PtSe₂Br₂ [C2/m], freestanding sheet, 2 ML; r2SCAN+D3(BJ); energy of cleavage: 0.33 J m-2
W₇Co₆ (101̄1) surface [R3̄m], 4.1 Å thick; EAM (force field); surface energy per unit area: 2.61 J m-2
ordered La₂Cu₄GeSb₀.₅P₂.₅ [Fmm2]; MACE-MPA-0 (machine-learned potential); volume: 17.9 Å3/atom
YScCu₂Te₄ [P2/m], titanium substitutional on yttrium, site fraction 1/4; PBEsol (remark: doubtful: the moment doesn't fit the electron count, so bands are partly filled on this k-mesh); net spin magnetisation per cell: 0.896 μB; largest atomic spin magnetic moment: 0.765 μB
HfSi₂C₃ [Imm2]; r²SCAN; theoretical minimum direct energy gap: 0.742 eV
TiNi₈ (101) surface [I4/mmm], 12.7 Å thick; MEAM (force field); surface energy per unit area: 2.09 J m-2
Y3AsS2 [Immm], (100) surface, 5.9 Å film; rev-vdW-DF2 (remark: doubtful: it includes the strain energy of another functional's geometry); surface energy per unit area: 1.36 J m-2
MoCoGa [F4̄3m]; r2SCAN+rVV10; volume: 14.4 Å3/atom
Mg3Co4Si4 [I-43m], Zn substituting for Mg, 1 in 12; PBEsol; substitution energy: 0.76 eV
Li₂BaGeO₄ (100) surface [I4̄2m], 10.8 Å thick; HISS+SOC; conduction band minimum below the vacuum level: 2.18 eV
K₄FeOsRu₂O₁₂ [R3m]; PBEsol (remark: doubtful); volume: 11.7 Å3/atom
ZrNi2Si2 [I4/mmm], Fe substituting for Ni, 1 in 10; BLYP (remark: doubtful: it includes the strain energy of another functional's geometry); substitution energy: 0.47 eV
Ag2AlTe3 [Cc]; PET-OMat-S (machine-learned potential); volume: 31.5 Å3/atom
Hf3Zr3PdSb2 [P31m], neutral Pd-on-Sb antisite, 27-atom cell, from the pure elements; r²SCAN; formation energy: 1.78 eV
Au3Ag2CuIn2 [Cm], (010) surface, 7.5 Å film; PBEsol; surface energy per unit area: 0.70 J m-2
NiAl₅ (112̄0) surface [P3̄m1], 7.0 Å thick; r²SCAN; average nearest-neighbour interatomic distance: 2.571 angstrom; film thickness measured between the outermost atomic centers: 5.625 angstrom; shortest interatomic contact: 2.323 angstrom